{"compound": "(101) FeIn2S4 surface", "space_group": "I-42m", "system": "9.9 Å thick layer", "method": "r2SCAN", "E_vac − E_CBM [eV]": 4.9}
{"compound": "(001) ScSeS surface", "space_group": "C2/m", "system": "10.1 Å thick layer", "method": "PBEsol", "E_vac − E_CBM [eV]": 4.2}
{"compound": "(010) NaSr3Sb2H surface", "space_group": "Immm", "system": "12.2 Å thick layer", "method": "HSE06", "E_vac − E_CBM [eV]": 2.2}
{"compound": "(001) PbO2 surface", "space_group": "Pnma", "system": "11.3 Å thick layer", "method": "HSE06", "E_vac − E_CBM [eV]": 7.5}
{"compound": "TlCdSbBr6", "space_group": "P312", "system": "(11-20) surface, 3.6 Å film", "method": "HISS", "E_vac − E_CBM [eV]": 4.1}
{"compound": "Ga2Al3P4As", "space_group": "Imm2", "system": "(010) surface, 5.8 Å film", "method": "PBEsol", "E_vac − E_CBM [eV]": 5.2}
{"compound": "(010) Pb2HgS2I2 surface", "space_group": "C2/m", "system": "8.9 Å thick layer", "method": "HISS", "E_vac − E_CBM [eV]": 3.2}
{"compound": "cubic CaZrF6", "space_group": "Fm-3m", "system": "(001) surface, 8.5 Å film", "method": "N12", "E_vac − E_CBM [eV]": 3.0}
{"compound": "(111) Sc2CrH6 surface", "space_group": "Fm-3m", "system": "7.5 Å thick layer", "method": "HISS", "E_vac − E_CBM [eV]": 1.8}
{"compound": "(010) Hf2N2O surface", "space_group": "P21/m", "system": "3.4 Å thick layer", "method": "HISS", "E_vac − E_CBM [eV]": 2.1}
{"compound": "RbGdTe4", "space_group": "P4/nbm", "system": "(100) surface, 6.8 Å film", "method": "PBEsol", "E_vac − E_CBM [eV]": 4.0}
{"compound": "La2GeI2", "space_group": "R-3m", "system": "freestanding sheet, N = 2 layers", "method": "HISS", "E_vac − E_CBM [eV]": 4.5}
{"compound": "(001) Pb2O3 surface", "space_group": "P21/c", "system": "7.2 Å thick layer", "method": "HSE06", "E_vac − E_CBM [eV]": 4.1}
{"compound": "H3OBr", "system": "neutral vacant H site (Va(H)) in a sheet, 35-atom supercell", "method": "LDA", "remark": "doubtful", "E_vac − E_CBM [eV]": 6.8}
{"compound": "(111) Tl2ReCl6 surface", "space_group": "Fm-3m", "system": "11.2 Å thick layer", "method": "r2SCAN", "remark": "not the ground state", "E_vac − E_CBM [eV]": 4.5}
{"compound": "W5S7Se3", "system": "sheet", "method": "HISS", "remark": "doubtful", "E_vac − E_CBM [eV]": 3.5}
{"compound": "Ca3HfZr2N6", "space_group": "C2/m", "system": "(100) surface, 7.0 Å film", "method": "LDA", "E_vac − E_CBM [eV]": 2.9}
{"compound": "RhSbS3", "system": "sheet", "method": "PBEsol", "E_vac − E_CBM [eV]": 4.8}
{"compound": "(010) Cd2STe surface", "space_group": "Pmc21", "system": "7.5 Å thick layer", "method": "r2SCAN", "E_vac − E_CBM [eV]": 4.1}
{"compound": "MgHgTe2", "space_group": "I-42d", "system": "(110) surface, 9.1 Å film", "method": "LDA", "E_vac − E_CBM [eV]": 4.1}
{"compound": "(110) RbBaHgBi surface", "space_group": "F-43m", "system": "5.9 Å thick layer", "method": "MS-PBEl", "E_vac − E_CBM [eV]": 1.7}
{"compound": "(010) InGa4As4Sb surface", "space_group": "Cm", "system": "8.2 Å thick layer", "method": "r2SCAN", "E_vac − E_CBM [eV]": 3.8}
{"compound": "(010) CsCuAs surface", "space_group": "C2/m", "system": "4.1 Å thick layer", "method": "HSE06", "remark": "doubtful: this k-mesh is coarse for a metal", "E_vac − E_CBM [eV]": 2.7}
{"compound": "InVO4", "system": "slab model of the (001) surface, ≈7-Å-thick layer", "method": "r2SCAN", "E_vac − E_CBM [eV]": 4.8}
{"compound": "VSnPt2Se8", "space_group": "C2/m", "system": "freestanding sheet, N = 2 layers", "method": "BEEF-vdW", "E_vac − E_CBM [eV]": 5.3}
{"compound": "(010) Al2O3 surface", "space_group": "P21/c", "system": "6.0 Å thick layer", "method": "PBEsol", "E_vac − E_CBM [eV]": 3.9, "measured": "Al2O3 (phase not stated): electron affinity = 1.92 eV"}
{"compound": "Bi2Sb4S4Te5", "space_group": "Cm", "system": "sheet, 2 layers", "method": "rVV10", "remark": "doubtful", "E_vac − E_CBM [eV]": 4.9}
{"compound": "(110) SnGe2 surface", "space_group": "Imma", "system": "6.0 Å layer with hydrogen surface passivation", "method": "PBEsol", "E_vac − E_CBM [eV]": 3.2}
{"compound": "MgZn4S4Te", "space_group": "R3m", "system": "(11-20) surface, 3.9 Å film", "method": "PBEsol", "E_vac − E_CBM [eV]": 3.1}
{"compound": "LaCuS2", "space_group": "P3m1", "system": "(11-20) surface, 12.1 Å film", "method": "r2SCAN+rVV10", "E_vac − E_CBM [eV]": 2.4}
{"compound": "(11-20) InBiSe2 surface", "space_group": "R3m", "system": "4.2 Å thick layer", "method": "HLE17", "E_vac − E_CBM [eV]": 3.8}
{"compound": "RhTeCl", "space_group": "C2/m", "system": "freestanding sheet, N = 3 layers", "method": "r2SCAN+D3(BJ)", "E_vac − E_CBM [eV]": 4.4}